| crystal | case | theory | remark | result |
|---|---|---|---|---|
| a-InGaZnO4 (cooling rate 3 K/ps) | O atom (bonded to 2 Ga and 1 Zn; 3.40 Å from the defect) at interstitial H (charge +1; as a hydroxyl; nearest metals Zn at 2.6 Å, Ga at 2.6 Å, Zn at 2.7 Å, In at 2.8 Å and In at 3.2 Å) | DFT-r2SCAN | such values missed their lab check; a learned potential made the glass; includes a lasting rearrangement of the glass | C_Q(¹⁷O) 5.02 MHz; asymmetry η_Q of the quadrupole coupling tensor 0.16 |
| amorphous In-Ga mixed oxide with a molar In-to-Ga ratio of 1:1 | O atom (bonded to 1 In and 2 Ga; 1.89 Å from the defect) at interstitial H (charge +1; as a hydroxyl; nearest metals In at 2.7 Å, In at 2.7 Å, Ga at 2.8 Å, In at 2.8 Å and In at 2.9 Å) | LAK on r2SCAN geometries | such values missed their lab check; a learned potential made the glass; includes a lasting rearrangement of the glass | C_Q(¹⁷O) 4.39 MHz |
| amorphous oxide with a metal composition of In:Ga:Zn = 5:1:6 | O atom (bonded to 1 Ga and 3 Zn; 2.76 Å from the defect) at an O vacancy holding one H (charge -1; as H on metal; the missing O was bonded to 1 In, 1 Ga and 1 Zn; nearest metals Ga at 1.6 Å, In at 2.2 Å, Zn at 2.9 Å, In at 3.3 Å and In at 3.5 Å) | LAK on r2SCAN geometries | such values missed their lab check; a learned potential made the glass; it may ionize in a larger cell; metals trap two of the electrons, and in HSE06 such forms are almost never as stable as charge +1 | C_Q(¹⁷O) 3.52 MHz |
| amorphous oxide with a metal composition of In:Ga:Zn = 3:1:2 | O atom (bonded to 2 In and 2 Zn; 3.62 Å from the defect) at an O vacancy holding one H (charge +1; as H on metal; the missing O was bonded to 2 In, 1 Ga and 1 Zn; nearest metals In at 2.0 Å, In at 2.2 Å, Ga at 2.3 Å, Zn at 2.9 Å and Ga at 3.3 Å) | HSE06 on r2SCAN geometries | such values missed their lab check; a learned potential made the glass | C_Q(¹⁷O) 2.71 MHz |
| amorphous Ga-Zn mixed oxide with a molar Ga-to-Zn ratio of 1:2 | O atom (bonded to 4 Zn; 3.16 Å from the defect) at an O vacancy holding one H (charge +1; as H on metal; the missing O was bonded to 1 Ga and 3 Zn; nearest metals Ga at 1.8 Å, Zn at 1.9 Å, Zn at 2.4 Å, Zn at 3.0 Å and Zn at 3.2 Å) | HSE06 on r2SCAN geometries | such values missed their lab check; a learned potential made the glass | C_Q(¹⁷O) 2.16 MHz |
| amorphous oxide with a metal composition of In:Ga:Zn = 2:1:2 | O atom (bonded to 3 In and 1 Zn; 3.92 Å from the defect) at interstitial H (charge -1; as H on metal; nearest metals In at 1.8 Å, In at 2.0 Å, In at 3.0 Å, Ga at 3.0 Å and Zn at 3.2 Å) | HSE06 on r2SCAN geometries | such values missed their lab check; a learned potential made the glass; usually not the lowest form at this charge | C_Q(¹⁷O) 4.03 MHz |
| amorphous In-Zn mixed oxide with a molar In-to-Zn ratio of 5:1 | O atom (bonded to 3 In and 1 Zn at 1.95 to 2.47 Å), defect-free, quenched sample 1 | LAK on r2SCAN geometries | such values missed their lab check; a learned potential made the glass | C_Q(¹⁷O) -2.98 MHz |
| amorphous In-Zn mixed oxide with a molar In-to-Zn ratio of 1:2 | O atom (bonded to 1 In and 3 Zn; 3.48 Å from the defect) at interstitial H (charge -1; as a hydroxyl; nearest metals Zn at 2.5 Å, Zn at 2.5 Å, In at 2.5 Å, Zn at 2.6 Å and Zn at 2.8 Å) | HSE06 on r2SCAN geometries | such values missed their lab check; a learned potential made the glass; metals trap two of the electrons, and in HSE06 such forms are almost never as stable as charge +1 | C_Q(¹⁷O) 2.26 MHz |
| amorphous oxide with a metal composition of In:Ga:Zn = 2:1:1 | O atom (bonded to 1 In, 1 Ga and 2 Zn; to 2 In, 1 Ga and 1 Zn without the defect; 3.21 Å from the defect) at an O vacancy holding one H (charge -1; as H on metal; the missing O was bonded to 1 In, 1 Ga and 1 Zn; nearest metals Zn at 1.9 Å, In at 2.2 Å, Ga at 2.4 Å, Ga at 3.0 Å and Ga at 3.4 Å) | DFT-r2SCAN | such values missed their lab check; a learned potential made the glass; metals trap two of the electrons, and in HSE06 such forms are almost never as stable as charge +1; includes a lasting rearrangement of the glass | C_Q(¹⁷O) -2.56 MHz; asymmetry η_Q of the quadrupole coupling tensor 0.63 |
| amorphous form of Ga2O3 | O atom (bonded to 3 Ga; 3.85 Å from the defect) at an O vacancy (charge 0; the missing O was bonded to 3 Ga; nearest metals Ga at 1.7 Å, Ga at 1.9 Å, Ga at 3.1 Å, Ga at 3.2 Å and Ga at 3.7 Å) | HSE06 on r2SCAN geometries | such values missed their lab check; a learned potential made the glass; includes a lasting rearrangement of the glass | C_Q(¹⁷O) 6.15 MHz |
| amorphous oxide with a metal composition of In:Ga:Zn = 1:1:4 | O atom (bonded to 1 Ga and 2 Zn; 2.46 Å from the defect) at interstitial H (charge -1; as H on metal; nearest metals Ga at 1.5 Å, Ga at 2.3 Å, Zn at 2.5 Å, Zn at 3.0 Å and Ga at 3.1 Å) | DFT-r2SCAN | such values missed their lab check; a learned potential made the glass; usually not the lowest form at this charge; the sign means little, as η is near 1 | C_Q(¹⁷O) 3.78 MHz; asymmetry η_Q of the quadrupole coupling tensor 0.97 |
| amorphous In-Ga-Zn oxide (In:Ga:Zn = 4:2:3) | O atom (bonded to 2 Ga and 1 Zn at 1.86 to 2.07 Å), defect-free, quenched sample 2 | DFT-r2SCAN | such values missed their lab check; a learned potential made the glass; the sign means little, as η is near 1 | C_Q(¹⁷O) 4.67 MHz; asymmetry η_Q of the quadrupole coupling tensor 0.92 |
| amorphous Ga-Zn oxide (Ga:Zn = 1:1) | O atom (bonded to 1 Ga and 2 Zn; 3.65 Å from the defect) at interstitial H (charge -1; as H on metal; nearest metals Ga at 1.6 Å, Zn at 2.4 Å, Ga at 3.0 Å, Ga at 3.2 Å and Zn at 3.3 Å) | HSE06 on r2SCAN geometries | such values missed their lab check; a learned potential made the glass; usually not the lowest form at this charge | C_Q(¹⁷O) 5.26 MHz |
| amorphous oxide with a metal composition of In:Ga:Zn = 1:4:1 | O atom (bonded to 2 Ga and 1 Zn; 3.86 Å from the defect) at interstitial H (charge +1; as a hydroxyl; nearest metals In at 2.5 Å, In at 2.7 Å, Ga at 3.0 Å, In at 3.2 Å and In at 3.3 Å) | LAK on r2SCAN geometries | such values missed their lab check; a learned potential made the glass | C_Q(¹⁷O) 4.90 MHz |
| amorphous In-Ga-Zn oxide (In:Ga:Zn = 10:1:1) | O atom (neighbours In at 2.07 Å (which has 5 O), In at 2.12 Å (5 O), In at 2.16 Å (5 O); 2.6 Å from the defect) at an O vacancy (charge +2; the missing O was bonded to 3 In and 1 Zn; nearest metals Zn at 2.3 Å, In at 2.3 Å, In at 2.4 Å, In at 2.7 Å and Zn at 3.1 Å) | DFT-r2SCAN | such values missed their lab check; a learned potential made the glass | C_Q(¹⁷O) 4.71 MHz; asymmetry η_Q of the quadrupole coupling tensor 0.27 |
| amorphous oxide with a metal composition of In:Ga:Zn = 1:1:2 | O atom (bonded to 1 Ga and 2 Zn at 1.75 to 1.94 Å), defect-free, quenched sample 6 | r2SCAN with semicore states | such values missed their lab check; a learned potential made the glass | C_Q(¹⁷O) 6.12 MHz |